Calculated properties

formula  case  method  remark  result
aqueous oxidation of the Si-B bond of SiH2(OH)-BH3⁻ (a cluster model of boron-doped silicon) by H2O2 with NH3  +3 explicit H2O, [preassociated etchant] = 1 M, one-step oxidation  ωB97M-V/SMD//B3LYP-D4  this method missed its lab check; the change with temperature is unreliable  Δ‡G at 80 °C (greatest increase from the reactants or any preceding local minimum) 121.0 kJ mol⁻¹; log10 of the pseudo-first-order Eyring rate constant per bond in s⁻¹ at 80 °C and 1 mol/L preassociated etchant -5.0
aqueous-phase reaction ScCl₂(H₂O)-NHSc(OH)₂(H₂O) + H₂O₂ breaking the Sc-N bond but not the O-O bond of H₂O₂ (cluster model of ScN)  3 added explicit waters, c(etchant) = 1 mol/L, via initial addition of the new group to the metal  ωB97M-V/SMD//B3LYP-D4  this method missed its lab check; the change with temperature is unreliable; rough, as its top isn't a saddle; the metal has fewer neighbors than in many solids, so may react far more easily than its film; the metal may hold too few waters; ωB97M-V's barriers on metals are below measured ones; forms with a further bridge, which can be much lower, were left out  Δ‡G at 80 °C (greatest increase from the reactants or any preceding local minimum) 60.3 kJ mol⁻¹; log10 of the reaction rate per bond in 1/s from the Eyring equation at 80 °C with 1 M etchant 4.0